Calculated properties

Compound  Space group  System  Method  Remark  Result  measured
trigonal ZrW2N3  P-3m1, No. 164  -  DFT (PBEsol)  -  formation energy -0.7 eV atom⁻¹  -
NiCrO3  R3  -  PET-OMat-S (machine-learned potential)  doubtful  bulk modulus K 180 GPa  -
cubic perovskite CsCdF3  Pm-3m  -  GLLB-SC  -  average electron effective mass 0.48 m_0  -
tetragonal CaTiO3  I4/mcm, No. 140  on the lattice of SrTiO3  DFT (PBE)  -  average high-frequency dielectric constant 6.461; zero-frequency electronic refractive index (directional average) 2.542; linear birefringence (e-ray index minus o-ray index) 0.031  unstrained CaTiO3 (Pnma): electronic permittivity 6 (from n squared); unstrained CaTiO3 (perovskite, optically isometric): refractive index 2.38 (at 589 nm, stabilised by a few per cent calcium aluminate in solid solution); unstrained CaTiO3 (perovskite, orthorhombic, Pnma): size of the birefringence 0.002 (single crystal, at 589 nm)